First-principles data

CaMgGa₂ (No. 225), indium-for-magnesium substitution (In_Mg), 1 of 8 replaced by hybrid DFT (HSE06) (remark: doubtful: it includes the strain energy of another functional's geometry) -> ΔE_sub 0.37 eV